{"formula": "cubic TmIn3(111) on top of hexagonal lithium phosphide (0001)", "xc": "r2SCAN+rVV10", "minimum atom–atom distance between film and substrate [Å]": 2.66, "interface dipole potential [eV]": 1.80}
{"formula": "Pm-3m ThTe(110) on Pnma CsPbBr3(010)", "xc": "r2SCAN+rVV10", "remark": "this method failed a lab check: work of separation", "work of interfacial separation [J m⁻²]": 1.00}
{"formula": "tetragonal lead titanate (100) on top of cubic germanium(100)", "xc": "r2SCAN+rVV10", "minimum atom–atom distance between film and substrate [Å]": 1.97, "interface dipole potential [eV]": -0.91}
{"formula": "TiNi2Ga/silicon(110) stack", "xc": "r2SCAN with HSE06 band edges", "remark": "this method failed its lab check", "n-type SBH [eV]": 0.38, "p-type SBH [eV]": 0.74}
{"formula": "Cmcm BaPd(010) on R-3m RbLaSe2(10-14)", "xc": "r2SCAN+rVV10 with HSE06 band edges", "remark": "this method failed a lab check: a barrier's change between two metals on one substrate", "n-type SBH [eV]": 0.34, "p-type SBH [eV]": 2.53}
{"formula": "AlAsP (P content 93.75%)–AlGaP (Al content 25%) heterointerface, coherently strained to (110)-oriented AlP", "xc": "HSE06 + SOC", "conduction-band edge of Al0.25Ga0.75P above that of AlAs0.0625P0.9375 [eV]": 0.447, "valence-band edge of AlAs0.0625P0.9375 above that of Al0.25Ga0.75P [eV]": -0.403, "computed band gap Eg of AlAs0.0625P0.9375 [eV]": 2.183, "computed band gap Eg of Al0.25Ga0.75P [eV]": 2.227}
{"formula": "amorphous SiO2/largely crystalline HfO2 with an oxide layer whose cations are 75% W and 25% Yb", "xc": "r2SCAN with HSE06's opening", "remark": "a learned potential made the glass; 4f levels left out", "computed slab bandgap [eV]": 3.761}
{"formula": "tetragonal CoPt(100) on top of orthorhombic titanium monosilicide (001)", "xc": "r2SCAN+rVV10", "work of interfacial separation [J m⁻²]": 4.15, "minimum atom–atom distance between film and substrate [Å]": 2.23, "Φ(CoPt) − Φ(TiSi) [eV]": 0.82}